Q: What does r2SCAN+rVV10 give for the band of the O-H stretch of weakly hydrogen-bonded OH bonded to two Hf (the higher in wavenumber of 2 such; one mode per cell) at the reacting site after the step O-H* + (O)2HfCl2* → (O)3HfCl* + HCl (earlier: HfCl4 binds at O-H and loses Cl as HCl, then the grafted group loses Cl as HCl to another O-H; one surface proton had also moved) on hydroxylated (001) face of monoclinic-phase HfO2 with bridge-bonded OH at an areal density of 7.6 nm⁻² (in-plane cell area of 1.1 nm²) (remark: such values missed their lab check in r2SCAN+rVV10; the product may have lower forms; rough for a hydrogen-bonded group)?
A: The anharmonic vibrational frequency in the Morse approximation is 3528 cm⁻¹.

Task: estimate the PBEsol on r2SCAN geometries result for the recoil ejection of N from the surface of bare cubic TaN(100) (kick 25° from the outward normal at a random open azimuth to the N atom, which has 5 N-Ta bonds to the surface and is outermost, 0.77 nm² cell at 0 K) (remark: not checked against measurements).
Answer: frozen-geometry removal energy E_rem of neutral N 8.16 eV

Task: estimate the r2SCAN ΔSCF on r2SCAN+rVV10 geometries result for a C atom (bonded to H and 2 C, and to Ru of the surface; one of 3 alike) of intact adsorbed CoCp2 on pristine RuAl(110) (adsorbate coverage of 1.00 per nm²) (remark: not checked against measurements; partly dissociated, with a bond stretched by over 18%; may be in another magnetic state; at best metastable, as a reacted form is lower).
Answer: XPS chemical shift of C 1s vs. C bonded to 4 H in CH4(g) (adsorbate-free surface work function added) -2.18 eV, initial-state C 1s binding energy shift (vs. C bound to 4 H in gaseous CH4, work function of the adsorbate-free surface added) 2.05 eV and final-state (FS) term of the C 1s CLS (ref. C bound to 4 H in CH4 gas, adsorbate-free surface WF added) -4.23 eV

Q: What does HSE give for the Fe–C complex (Fe_Ga–C_O) in β-Ga2O3 (space group C2/m) (charge +1, spin 2, on the Ga site with 6 O at a mean 2.00 Å and the O site with 3 Ga at a mean 1.87 Å, about Cs symmetry, nucleus: O with 2 Ga at 1.84 to 1.95 Å and 1 Fe at 1.93 Å, 1.93 Å from the atom with the most spin, mean of 2 alike) (remark: may be spin-contaminated)?
A: The p-orbital spin population in the atom's PAW sphere is 0.099 electrons.

Q: What does PBEsol on r2SCAN geometries give for W migration by the vacancy mechanism in Ni2Si (space group Pnma) (on Ni's site, paired with a vacancy of Ni, axes b < a < c, rich limits set by the pure elements or spontaneous vacancies, ignoring other compounds) (remark: the same calculation in r2SCAN missed its lab check; diffusion in real samples may be far faster)?
A: The activation energy of diffusion with equilibrium vacancies, Ni-rich is 2.89 eV and the activation energy of diffusion with equilibrium vacancies, Si-rich is 1.96 eV.

Task: estimate the harmonic transition-state theory on r2SCAN+rVV10//rev-vdW-DF2 result for the reaction MoH2Cp2* → MoHCp2* + H* on Mo(110) precovered with 11.4 H per nm² (in-plane cell area 1.75 nm²) (remark: the same calculation in rev-vdW-DF2 missed its lab check on clean surfaces' barriers; an adsorbate's ring lies on the surface, and has nearly left its metal; an adsorbed state may be short-lived; may be too fast, as any rise to the separated fragments isn't counted).
Answer: log₁₀ of the forward rate constant k_f (s⁻¹) at 200 °C 11.8, log₁₀ of the forward rate constant k_f (s⁻¹) at 300 °C 12.1 and log₁₀ of the forward rate constant k_f (s⁻¹) at 400 °C 12.3

Task: estimate the PW6B95-D3(BJ)//ωB97X-D3(BJ) result for an intermediate of the gas-phase oxidative addition Rh(MeCp) + PH3 → RhH(MeCp)(PH2) (2S + 1 = 3, old and new bonds coexisting) (remark: not checked against measurements).
Answer: 298 K enthalpy referenced to the isolated reactants -115.4 kJ mol⁻¹

Q: What does optB88-vdW//rev-vdW-DF2 give for Al(CH3)3* decomposition into Al(CH3)2* and CH3* on the Ru(0001) surface carrying 2.5 acac groups per nm² (1.59 nm² cell, acac: acetylacetonate) (remark: the same calculation in rev-vdW-DF2 missed its lab check on clean surfaces' barriers; the barrier may be too low, as DFT didn't follow the whole path; any barrier to entering the layer is left out; the saddle is mainly another motion than the bond's breaking)?
A: The transition-state level on the energy profile, with the gas-phase reactant as zero is -1.07 eV.

Q: What does r2SCAN ΔSCF give for C on O's site next to La on Zr's site in monoclinic ZrO2 (space group P21/c) (charge +3, on the O site with 3 Zr at 2.05 to 2.16 Å, atom: Zr with 6 O at 2.09 to 2.22 Å and 1 C at 2.47 Å, 2.3 Å from the defect) (remark: such values missed their lab check, which had only other elements)?
A: The Zr 3d core-electron binding energy shift (ΔCEBE) relative to the pristine lattice is 0.52 eV, the initial-state contribution to the Zr 3d core-level shift relative to the perfect crystal is 0.60 eV and the final-state contribution to the Zr 3d core-level shift relative to the perfect crystal is -0.08 eV.

Q: What does RPBE//rev-vdW-DF2 give for H2 adsorbed on the MeCp-precovered Rh(211) surface (2.2 MeCp/nm²) (in-plane cell area 1.78 nm²) (remark: the same calculation in rev-vdW-DF2 missed its lab check on clean surfaces; an adsorbed state may be short-lived; it may split as it lands; the clean surface's cell may differ in width)?
A: The adsorption energy penalty vs. the clean surface (positive = weaker binding) is 0.27 eV.

Task: estimate the r²SCAN result for an O atom (bonded to 2 In and 2 Zn; 3.25 Å from the defect) at interstitial H (charge +1; as a hydroxyl; nearest metals In at 2.5 Å, Ga at 2.6 Å, Zn at 2.6 Å, In at 2.6 Å and In at 2.7 Å) in amorphous In-Ga-Zn oxide (In:Ga:Zn = 3:1:1) (remark: not checked against measurements; a learned potential made the glass; without the cell's charged background, about 0.2 eV higher per unit of positive charge; with the core hole its sign may differ).
Answer: initial-state contribution to the O 1s binding energy shift from the average over O atoms in the defect-free film 0.31 eV and initial-state contribution to the O 1s binding energy shift, referenced to the same atom with no defect present 0.24 eV

Q: What does ωB97M-V//r2SCAN+rVV10 give for the ligand transfer F* + SiCl2(CH3)2 → Cl* + SiFCl(CH3)2, which hands Cl to a top Al atom (originally bonded to 5 F) on (11-20) surface of α-AlF3 (surface area of 1.39 nm² per cell) (remark: not checked against measurements)?
A: The ΔE of the deepest bound state found vs. the separated reactants is -1.54 eV and the reaction energy from the most strongly bound state found to the separated products is 1.33 eV.

Q: What does HSE06-D3(BJ)//r2SCAN+rVV10 give for the etch step (*Si)(*SiH)2SiI + I(g) → (*SiH)2SiI2 + *Si• (I• breaking the Si-Si back bond) on mono-H-terminated Si(110), one H per top-layer Si (surface area of 1.25 nm² per cell) (remark: not checked against measurements; without the halogen atom's spin-orbit coupling)?
A: The adsorption energy of the reactant in the initial state, negative when bound is -0.58 eV and the reaction energy relative to the separated reactants is -0.46 eV.

Task: estimate the optB88-vdW//rev-vdW-DF2 result for atomic H adsorbed on Al-terminated γ-TiAl(110) precovered with 21.2 F per nm² (in-plane cell area 1.37 nm²) (remark: the same calculation in rev-vdW-DF2 missed its lab check on clean surfaces; the surface itself rearranges; the layer rearranges into a lower form than its reference; an adsorbed state may be short-lived; may include a further rebuilding of the surface; the layer is metastable).
Answer: energy of formation from H2(g) -0.15 eV and adsorption energy penalty vs. the clean surface (positive = weaker binding) 0.40 eV

Task: estimate the r²SCAN result for near-interfacial O_i defect in an a-Al2O3/a-SiO2 stack (in a-Al2O3, 0.9 Å from interface 2, bonded to 4 Al when q = +2 and to 4 Al when q = -2, E_F − E_VBM(a-Al2O3) = 0, O2 molecular reference) (remark: one site in one model; the defect moves or rebonds away from this site; a charge may be bound only by the small cell; not checked against measurements).
Answer: defect formation energy E_f for q = -1 1.40 eV

Q: What does LAK on r2SCAN geometries give for an O atom (bonded to 2 Ga and 1 Zn; 3.35 Å from the defect) at an O vacancy (charge 0; the missing O was bonded to 2 In and 1 Ga; nearest metals In at 1.3 Å, In at 1.8 Å, Ga at 2.9 Å, Zn at 3.3 Å and Zn at 3.5 Å) in amorphous 1:3:2 indium-gallium-zinc oxide (remark: such values missed their lab check; a learned potential made the glass)?
A: The ¹⁷O QCC (C_Q) is 4.65 MHz.

Task: estimate the RPBE result for diffusion of the interstitial O along the coincidence interface of Si-terminated CoSi2(111) with β-Si3N4(0001) (4:1 coincidence cell, rotation angle 0°, Si3N4 strained by -1.2% and -1.2%) (remark: the same calculation in r2SCAN missed its lab check; an idealized interface; depends on the coverage, as the cell is narrow).
Answer: segregation energy relative to the same defect in bulk CoSi2 (negative = favourable) -2.17 eV

Task: estimate the PBEsol ΔSCF on r2SCAN geometries result for the Te–Be complex (Te_As–Be_Al) in zinc-blende AlAs (space group F-43m) (charge 0, atom: Al with 3 As at 2.44 Å and 1 Te at 2.67 Å, 2.7 Å from the defect) (remark: such values missed their lab check, which had only other elements; one k-point can split like atoms by about 0.3 eV).
Answer: Al 2p core-electron binding energy shift (ΔCEBE) relative to the pristine lattice 0.22 eV

Task: estimate the G0W0@ωB97X-D3(BJ)//ωB97X-D3(BJ) result for gaseous MoCp(CO)3 (name: tricarbonyl(cyclopentadienyl)molybdenum) (remark: not checked against measurements).
Answer: IE of occupied level 7, numbered from the top with degenerate levels merged 14.1 eV, IE of occupied level 8, numbered from the top with degenerate levels merged 14.5 eV, IE of occupied level 9, numbered from the top with degenerate levels merged 14.7 eV, IE of occupied level 10, numbered from the top with degenerate levels merged 15.1 eV, IE of occupied level 11, numbered from the top with degenerate levels merged 15.4 eV and IE of occupied level 12, numbered from the top with degenerate levels merged 15.6 eV

Q: What does GGA-PBEsol give for an adsorbed Ni monomer on Au(111) stretched biaxially by 3% (remark: not checked against measurements; functionals disagree on its spin)?
A: The hopping barrier along the easiest diffusion direction is 0.171 eV and the energy barrier for the exchange mechanism with a surface atom is 0.263 eV.

Task: estimate the rev-vdW-DF2 result for SiH4/Si-terminated TaSi2(10-12) with an Cl precoverage of 9.2 nm⁻² (in-plane cell area 1.53 nm²) (remark: this method missed its lab check on clean surfaces; the surface itself rearranges; an adsorbed state may be short-lived; the layer has a lower arrangement that the search missed; may include a further rebuilding of the surface; the layer is metastable).
Answer: adsorption energy ΔE_ads (exothermic negative) -0.21 eV

Q: What does r²SCAN give for Re incorporated on the Ga sublattice (Re_Ga) in 3C-GaP (total magnetic moment 1 μB for q = +1 and 0 μB for q = 0)?
A: The ΔQ (+1/0) is 0.93 amu^½ Å and the maximum atomic displacement between charge states +1 and 0 is 0.03 angstrom.

Q: What does r²SCAN give for vacancy-mediated migration of Zr in Ni3Si (space group Pm-3m) (replacing nickel, with a nickel-site vacancy as its partner)?
A: The Bader charge on Zr in the most stable configuration is 1.57 e, the Zr magnetic moment in the lowest-energy configuration is 0 μ_B, the ΔV_rel (ground state) is 8.9 Å³, the shortest Zr-Ni distance in the lowest-energy state is 2.41 angstrom and the shortest Zr-Si distance in the lowest-energy state is 2.59 angstrom.

Q: What does r²SCAN give for Cl_O in amorphous In-Zn oxide (In:Zn = 2:1) (mean across sites) (remark: a learned potential made the glass; not checked against measurements; the sites that gave a value needn't be typical; some of the neutral vacancies are shallow in r2SCAN, and may ionise in a larger cell)?
A: The Fermi level, counted upwards from the conduction band minimum, at which the ion takes two electrons and parts into a neutral O vacancy and a distant ion (charge +1) is 0.99 eV.